DFT results

r2SCAN+rVV10 gives SnNpCsSe₃ (P2₁/m) an effective mass of electrons along the crystallographic b axis of 0.17 m_e, an effective electron mass at 8° to the a direction of 1.2 m_e and an effective mass of electrons at an angle of 8° to the normal of the ab plane of 4.1 m_e.
r²SCAN gives Ag2Mg3(AsO4)3 (C2/c) an effective mass of electrons along the crystallographic b axis of 21 m_e and an effective electron mass at 4° to the a direction of 22 m_e.
r2SCAN+U gives Ni₄Y₈Ba₅O₂₁ (I4/m) a me* in the ab plane of 3.1 m_e and an effective electron mass in the c direction of 2.3 m_e.
r²SCAN gives Mo₂YSbO₉ (C2/c) an electron effective mass along a direction 11° from [101̄] of 1.9 m_e, an effective mass of electrons along the crystallographic b axis of 3.4 m_e and an electron effective mass along a direction 2° from [101] of 3.4 m_e.
r2SCAN+rVV10 gives Ba₂OS (Cmc2₁) an effective mass of electrons along the crystallographic a axis of 0.43 m_e, an effective electron mass in the c direction of 0.66 m_e and an effective mass of electrons along the crystallographic b axis of 0.72 m_e.
r²SCAN gives PuBa₂KO₆ (P2₁/c) an effective mass of electrons along the crystallographic b axis of 23 m_e and an effective mass of electrons at an angle of 5° to the normal of the ab plane of 47 m_e.
r2SCAN+rVV10 predicts that Cs2ClF (R-3m) has a me* in the ab plane of 0.42 m_e and an effective electron mass in the c direction of 0.46 m_e.
r2SCAN+rVV10 predicts that C17H10N4O5 (C2/c) has an effective mass mn* for electrons 3° away from the c axis of 1.7 m_e, a conduction-band effective mass 3° off the bc-plane normal of 46 m_e and an effective mass of electrons along the crystallographic b axis of 48 m_e.
r2SCAN+U gives MnCmTeO₆ (C2/c) an electron effective mass along a direction 18° from [101] of 1.9 m_e, an effective mass of electrons along the crystallographic b axis of 2.7 m_e and an electron effective mass along a direction 16° from [101̄] of 14 m_e.
r²SCAN gives PtCu₂Er₂Ba₃O₁₀ (C2/m) an effective mass of electrons along the crystallographic b axis of 17 m_e and an effective mass of electrons along the crystallographic a axis of 20 m_e.
r²SCAN predicts that Yb₂SiS₄ (P2₁/m) has an effective mass mn* for electrons 2° away from the c axis of 0.34 m_e, an effective mass of electrons along the crystallographic b axis of 0.63 m_e and a conduction-band effective mass 2° off the bc-plane normal of 0.66 m_e.
r2SCAN+rVV10 predicts that C14H12Cl2N2O (P-1) has an electron effective mass along a direction 20° from [11̄1] of 6.5 m_e, an electron effective mass at 17° from the normal to the ac plane of 8.2 m_e and an electron effective mass along a direction 10° from [101̄] of 10 m_e.
r2SCAN+rVV10 predicts that C11H10N2O6 (P-1) has an electron effective mass along a direction 7° from [11̄0] of 30 m_e.
r²SCAN gives TiCu₂Li₂S₄ (I4̄2m) a me* in the ab plane of 1.9 m_e and an effective electron mass in the c direction of 9.1 m_e.
r2SCAN+rVV10 gives K₂CdSbS₄H (P1̄) an electron effective mass along a direction 5° from [110] of 0.58 m_e, an electron effective mass along a direction 19° from [11̄1̄] of 2.4 m_e and an electron effective mass along a direction 12° from [11̄1] of 5.7 m_e.
r2SCAN+rVV10 gives AgNdBaS₃ (Cmcm) an effective mass of electrons along the crystallographic a axis of 0.44 m_e, an effective mass of electrons along the crystallographic b axis of 0.97 m_e and an effective electron mass in the c direction of 1.1 m_e.